Simulation summary

DFT (r2SCAN) run on Zr4CuAs in P4/mcc finished: interband part of Im ε(ω) at a photon energy of 0.5 eV = 70, interband part of Im ε(ω) at a photon energy of 0.75 eV = 61, interband part of Im ε(ω) at a photon energy of 1 eV = 44, interband part of Im ε(ω) at a photon energy of 1.25 eV = 31, interband part of Im ε(ω) at a photon energy of 1.5 eV = 25, interband part of Im ε(ω) at a photon energy of 2 eV = 23
DFT (r2SCAN) run on La3Zn11 in Immm finished: interband part of Im ε(ω) at a photon energy of 0.5 eV = 88, interband part of Im ε(ω) at a photon energy of 0.75 eV = 60, interband part of Im ε(ω) at a photon energy of 1 eV = 45, interband part of Im ε(ω) at a photon energy of 1.25 eV = 35, interband part of Im ε(ω) at a photon energy of 1.5 eV = 31, interband part of Im ε(ω) at a photon energy of 2 eV = 27
DFT (r2SCAN) run on Rh3AuB in R-3m finished: interband part of Im ε(ω) at a photon energy of 3 eV = 10, interband part of Im ε(ω) at a photon energy of 5 eV = 7.7
DFT (r2SCAN) run on Hf3CoB7 in Cmcm finished: interband part of Im ε(ω) at a photon energy of 3 eV = 13, interband part of Im ε(ω) at a photon energy of 5 eV = 9.5
DFT (r2SCAN) run on Pd6Ag2S in Fm-3m finished: interband part of Im ε(ω) at a photon energy of 0.5 eV = 77, interband part of Im ε(ω) at a photon energy of 0.75 eV = 86, interband part of Im ε(ω) at a photon energy of 1 eV = 33, interband part of Im ε(ω) at a photon energy of 1.25 eV = 23, interband part of Im ε(ω) at a photon energy of 1.5 eV = 17, interband part of Im ε(ω) at a photon energy of 2 eV = 12
DFT (r2SCAN) run on BaPd4SnP2 in P4/mmm finished: interband part of Im ε(ω) at a photon energy of 3 eV = 7.6, interband part of Im ε(ω) at a photon energy of 5 eV = 5.2
DFT (r2SCAN) run on LaRhPtGa2 in P4/nmm finished: interband part of Im ε(ω) at a photon energy of 0.5 eV = 67, interband part of Im ε(ω) at a photon energy of 0.75 eV = 46, interband part of Im ε(ω) at a photon energy of 1 eV = 32, interband part of Im ε(ω) at a photon energy of 1.25 eV = 21, interband part of Im ε(ω) at a photon energy of 1.5 eV = 16, interband part of Im ε(ω) at a photon energy of 2 eV = 14
DFT (r2SCAN) run on Mg2Pd9Bi in P4/mmm finished: interband part of Im ε(ω) at a photon energy of 3 eV = 12, interband part of Im ε(ω) at a photon energy of 5 eV = 5.3
DFT (r2SCAN) run on HfPdGa in P-62m finished: interband part of Im ε(ω) at a photon energy of 3 eV = 16, interband part of Im ε(ω) at a photon energy of 5 eV = 11
DFT (r2SCAN) run on La5Ru3Ge2 in I213 finished: interband part of Im ε(ω) at a photon energy of 0.5 eV = 55, interband part of Im ε(ω) at a photon energy of 0.75 eV = 34, interband part of Im ε(ω) at a photon energy of 1 eV = 32, interband part of Im ε(ω) at a photon energy of 1.25 eV = 29, interband part of Im ε(ω) at a photon energy of 1.5 eV = 26, interband part of Im ε(ω) at a photon energy of 2 eV = 27
DFT (r2SCAN) run on CsMo3S3 in P63/m finished: interband part of Im ε(ω) at a photon energy of 3 eV = 14, interband part of Im ε(ω) at a photon energy of 5 eV = 6.9
DFT (r2SCAN) run on ErNi4Cd in F-43m finished: interband part of Im ε(ω) at a photon energy of 0.5 eV = 70, interband part of Im ε(ω) at a photon energy of 0.75 eV = 77, interband part of Im ε(ω) at a photon energy of 1 eV = 41, interband part of Im ε(ω) at a photon energy of 1.25 eV = 41, interband part of Im ε(ω) at a photon energy of 1.5 eV = 32, interband part of Im ε(ω) at a photon energy of 2 eV = 17
DFT (r2SCAN) run on La2PtCu3 in Fmmm finished: interband part of Im ε(ω) at a photon energy of 3 eV = 12, interband part of Im ε(ω) at a photon energy of 5 eV = 6.0
DFT (r2SCAN) run on Ba3Sn4Bi in I4/mcm finished: interband part of Im ε(ω) at a photon energy of 3 eV = 13, interband part of Im ε(ω) at a photon energy of 5 eV = 6.8
DFT (r2SCAN) run on SrIrPtGa2 in P4/nmm finished: interband part of Im ε(ω) at a photon energy of 0.5 eV = 67, interband part of Im ε(ω) at a photon energy of 0.75 eV = 52, interband part of Im ε(ω) at a photon energy of 1 eV = 41, interband part of Im ε(ω) at a photon energy of 1.25 eV = 27, interband part of Im ε(ω) at a photon energy of 1.5 eV = 23, interband part of Im ε(ω) at a photon energy of 2 eV = 15
r2SCAN+rVV10 run on CsCl-type InTe finished: interband part of Im ε(ω) at a photon energy of 0.5 eV = 1.8, interband part of Im ε(ω) at a photon energy of 0.75 eV = 1.6, interband part of Im ε(ω) at a photon energy of 1 eV = 7.9, interband part of Im ε(ω) at a photon energy of 1.25 eV = 14, interband part of Im ε(ω) at a photon energy of 1.5 eV = 19, interband part of Im ε(ω) at a photon energy of 2 eV = 11